First-principles data

With HSE, we obtain for B on Hf's site in monoclinic HfO2 (P21/c) (net spin 1 μB at charge 0 and 0 μB at charge -1) (remark: it has rearranged away from the named sites; the host also self-traps holes; such energies were too low in their lab check) a vertical excitation energy from the VBM to the defect level, initial charge state 0 of 2.38 eV.